First-principles data

crystal; symmetry; method; remark; surface energy per unit area [J m-2]
YMg5Al9C10(001) surface; Cm; r2SCAN meta-GGA; -; 1.39
2H-NbTe2(0001) surface; -; r²SCAN+rVV10; -; 0.19
BiAsTeSeS(01-15) surface; R3m; r²SCAN+rVV10; perhaps lowered by a distortion; 0.27
4H-BaRuO3(10-11) surface; -; r2SCAN meta-GGA; -; 1.11